Fe in Im-3m, in shear on (112) along [11-1], other stresses relaxed
functional: PBEsol
remark: past the first instability in PBEsol
min. Fe-Fe distance at max. stress (neighbors defined at zero strain): 2.36 Å
maximum Fe-Fe distance at maximum stress among pairs that are neighbors at zero strain: 3.08 Å

Ru in P6_3/mmc, ordered alloy with Sn substituting for 1 of 16 Ru atoms, neutral Ru15Sn cell of symmetry P-6m2, in tension along [0001], other stresses relaxed
functional: RPBE
remark: not checked against measurements; earlier instabilities weren't tested; the pure host has one before its peak
theoretical tensile strength, taken at the first true-stress peak: 27.9 GPa
engineering strain at the peak of the tensile stress–strain curve: 12.5 %
ideal tensile strength change (σ_alloy − σ_host)/σ_host: -30.1 %

gaseous CoCp(CO)(thf), name: carbonyl(cyclopentadienyl)(tetrahydrofuran)cobalt
functional: ωB97M-V//ωB97X-D3(BJ)
remark: not checked against measurements; a ground state's spin is unsure; spin-contaminated
vertical ionization energy: 6.31 eV
adiabatic electron affinity (AEA) with the anion as a loose complex of fragments: 0.69 eV

oxygen interstitial near the heterointerface of an amorphous HfO2 film on amorphous InGa3Zn2O8, 0.7 Å into the amorphous HfO2 from interface 1, bonded to 2 O at charge +2, bonded to 2 Hf + 2 Zn at charge -2
functional: HISS
remark: one site in one model; not converged with the cell's size; the same calculation in HSE06 missed its lab check
ε(+2/+1) − E_VBM, a-InGa3Zn2O8: 1.65 eV

W at the Hf site near the interface of a-HfO2 on ML WSe2, 1.8 Å into the amorphous HfO2 from interface 1, at a site bonded to 5 O
functional: HISS
remark: one site in one model; includes a wider rearrangement of the stack; not converged with the cell's size; the same calculation in HSE06 missed its lab check
Hubbard U of the defect level, U_eff, with q = 0 as the middle charge state: 0.70 eV
Hubbard U of the defect level, U_eff, with q = -1 as the middle charge state: -0.22 eV

carbon-doped oxide (SiCOH) with one CH3 per Si (amorphous Si22C22O33H66 model), one NO molecule, at one cell's lowest site, centred 2.72 Å from the nearest atom of the undisturbed glass, closest contact O to H 2.57 Å, at rest
functional: r2SCAN+rVV10
remark: the glass is a bond-switching model; the search can miss sites where the gas takes an electron or reacts
highest harmonic frequency of the guest (host atoms fixed): 1970 cm-1
2nd highest harmonic eigenfrequency of the guest with the glass immobilised: 150 cm-1
3rd highest harmonic eigenfrequency of the guest with the glass immobilised: 90 cm-1
guest harm. vib. freq. (4th highest, glass fixed): 80 cm-1
guest harm. vib. freq. (5th highest, glass fixed): 70 cm-1
guest harm. vib. freq. (6th highest, glass fixed): 50 cm-1

the reactant complex of the gas-phase addition Mo((CH3)3CN)2(N(CH3)2)2 + N2H4 → Mo((CH3)3CNH)((CH3)3CN)(N(CH3)2)2(NH2NH), singlet
functional: r2SCAN-D4//ωB97X-D3(BJ)
remark: not checked against measurements
enthalpy change from the free reactants at 298 K: -24.3 kJ mol⁻¹

α-cristobalite SiO2(101) with 2.4 –O–Si(CH₃)₃ and 2.4 OH per nm², one impact of a neutral 25 eV Ar atom, incident along the normal, on a line that passes 1.79 Å from H 0.4 Å above the top and 1.19 Å from H 0.1 Å below the top, slab at 0 K, depths below the host's highest atom, negative above it
functional: r2SCAN molecular dynamics
remark: the total energy wasn't well conserved; one trajectory, not a mean
rise in potential energy 368.7 fs into the simulation: 6.04 eV
rise in potential energy 409.2 fs into the simulation: 6.57 eV

attack of two HF molecules in water that cleaves the Si–O bond of Si(OSiH3)(OH)2-OH (a molecular model of SiO2), 3 further explicit waters, etchant at 1 mol/L, its parts already together, an alternative to the lowest path found, associative path
functional: PBE0-D3(BJ)/SMD//B3LYP-D4
remark: this method missed its lab check
maximum Gibbs energy rise from the reactants or any minimum to a later transition state at 25 °C: 67.2 kJ mol⁻¹

wurtzite GaN, fluorine substitutional on nitrogen paired with an arsenic substitutional on nitrogen, charge +1, spin 1/2, about C1 symmetry, nucleus: Ga with 4 N at 1.93 to 1.95 Å, 5.1 Å from the atom with the most spin
functional: r2SCAN on HSE06 geometries
remark: this charge is never the stable one; the isotropic part lacks core polarization; in a test radical the isotropic part was over 25% off the all-electron value
A_iso(⁶⁹Ga): 50.6 MHz
b(⁶⁹Ga) (axial hf term, A∥ = a + 2b): 3.32 MHz

Co(CO)2 adsorbed on the AlCl-precovered (5.5 nm⁻²), Al/Co-terminated CoAl(110) surface, 0.91 nm² cell
functional: rev-vdW-DF2
remark: the layer rearranges into a higher form than its reference, and a lower one may exist
q_Bader(ads): -1.53 e
adsorption-induced work function change: 1.12 eV
harmonic ν_max of the adsorbate: 1994 cm-1

Mg-doped monoclinic Hf0.75Zr0.25O2 (P21/c) with Mg on 6.25% of cation sites and charge-compensating vacancies on 3.12% of O sites, stress-free, one quasi-random Hf23Zr7Mg2O62 cell
functional: HSE06 on r2SCAN+rVV10 geometries
remark: not checked against measurements
calculated energy gap (counting any defect levels): 5.25 eV

bare Al(111), reaction SiH2Cl* → SiH2* + Cl* (further dissociation; following SiH2Cl2 → SiH2Cl* + Cl*; the grafted Si is bonded to one Al of the surface), 1.10 nm² cell
functional: r2SCAN+rVV10
ΔZPE of reaction: -0.04 eV

(Zn, Ti) co-doped layered hexagonal AlN with 16.7% Zn and 16.7% Ti on the cation sites, layers held flat, clamped to the wurtzite phase's (0001) plane at -1% biaxial strain, one quasi-random Al32Zn8Ti8N48 cell
functional: r2SCAN+rVV10
ECN of N: 3.4
d_mean(N), bond length: 1.831 Å

HF2⁻-induced splitting of SiF3-OSi(OH)F2 (SiO2 model cluster) at its Si–O bond under aqueous conditions, 3 further explicit waters, etchant at 1 mol/L, associative path
functional: LC-ωPBE-D3(BJ)/SMD//B3LYP-D4
remark: this method missed its lab check
G_rel of the 1st intermediate (adduct, T = 25 °C, referenced to separated reactants): -42.7 kJ mol⁻¹

(110)-cut slab of alpha-PbO2-type TiO2 (Pbcn) with 4 cationic layers and vacuum on both sides, indexed on a 4.5 × 5.5 × 4.9 Å cell, with 3 H2O taken up on each face per 35 Å² cell
functional: r2SCAN+rVV10
remark: not checked against measurements; some molecules are loosely bound and turn easily; sensitive to the arrangement of H
average cation Bader charge in cation layer 1 (counted from the surface with the higher vacuum level): 2.36 e
average cation Bader charge in cation layer 2 (counted from the surface with the higher vacuum level): 2.35 e
average cation Bader charge in cation layer 3 (counted from the surface with the higher vacuum level): 2.35 e
average cation Bader charge in cation layer 4 (counted from the surface with the higher vacuum level): 2.35 e

h-BN in P6_3/mmc, arsenic interstitial
functional: G0W0@r2SCAN + r2SCAN+rVV10 relaxation energies
remark: a lower state may be missing; an unsure finite-size correction; the host's gap may be too narrow; not converged with the cell's size; not checked against measurements
(1-/3-) thermodynamic transition level above the valence band edge: 5.22 eV

unsaturated bond on a Si atom bonded to three O atoms, close to the interface of SiO2 on Si0.75Ge0.25(001) strained to match Si, 3.6 Å into the amorphous SiO2 from interface 2, total charge 0, reaction: Si-H + NH3 → Si-NH2 + H2
functional: r2SCAN+rVV10
remark: one path at one site in one model; the reactants have a lower arrangement; the products have a lower arrangement; not checked against measurements
ΔE_rxn: -0.31 eV

volume diffusion of tin in iridium
functional: PBEsol
remark: the same calculation in r2SCAN missed its lab check
energy of substitutional Sn relative to the lowest-energy Sn configuration there: 0.00 eV
excess energy of the Sn_Ir–V_Ir defect complex over the most favorable Sn state there: 1.41 eV

zinc blende SiGe, rhenium substitutional on silicon, an ordered alloy, charge 0, spin 1/2, about D2d symmetry, nucleus: Si with 4 Ge at 2.40 Å, 7.86 Å from the atom with the most spin, mean of 8 alike
functional: DD-PBE0 on HSE06 geometries
remark: the isotropic part lacks core polarization
A_iso(²⁹Si): -1.40 MHz
anisotropic HF interaction constant b for ²⁹Si (defined by A∥ = a + 2b): -0.25 MHz

amorphous indium-gallium oxide (3:1 In:Ga), O atom (bonded to 2 In and 2 Ga; 3.20 Å from the defect) at an O vacancy holding two H (charge 0; as two H on metals; the missing O was bonded to 3 In and 1 Ga; nearest metals In at 2.1 Å, Ga at 2.2 Å, In at 2.3 Å, In at 2.4 Å and In at 3.3 Å)
functional: r²SCAN
remark: such values missed their lab check; a learned potential made the glass
¹⁷O quadrupolar coupling constant C_Q: 1.11 MHz
EFG asymmetry parameter η: 0.82

reaction Ni(iPr-amd)2* → Ni(CH3CH(CH3)NC(CH3)NC(CH3)CH3)(iPr-amd)* + H* on Al-terminated Ni2Al3(10-11), iPr-amd: N,N'-diisopropylacetamidinate
functional: rev-vdW-DF2
remark: the barrier may be far too high, as the path may not begin at the reactant's lowest pose
d(C–H) at the transition state for the bond being cleaved: 1.99 Å
ν_imag of the transition state (magnitude, slab frozen): 378 cm-1
net Bader charge of the adsorbate at the transition state: -3.26 e
zero-point vibrational energy correction to the forward reaction barrier: -0.19 eV

Zn-for-Ti substitution in amorphous TiSi, mean over sites
functional: RPBE on r2SCAN geometries
remark: not checked against measurements; a learned potential made the glass; some hops differ from the host atom's; only 1 site gave a value; sites were chosen for an easy hop of the host's atom
binding energy with an adjacent titanium vacancy, positive when binding is favorable: -0.25 eV
ΔQ relative to Ti self-diffusion (ΔE_m − E_b, vacancy mechanism, E_b > 0 for attraction): -0.32 eV

short-circuited Pt(001)/PbZr0.5Ti0.5O3(001)/Pt(001) capacitor with a tetragonal P4mm film, 16 cation planes thick, ending in (Zr,Ti)O2 below and PbO above, ordered alloy, fcc Pt strained to fit the film, abrupt single-domain model
functional: r2SCAN+rVV10
remark: not checked against measurements; such voltages were far off in lab checks, mostly with the wrong sign
built-in potential at zero displacement field (top minus bottom electron barrier): 0.45 V